DFT results

| Formula | Space group | Theory | net magnetization [μ_B/atom] |
|---|---|---|---|
| tetragonal tantalum niobium telluride Ta5Nb2Te | #129 | r2SCAN meta-GGA | 0.00 |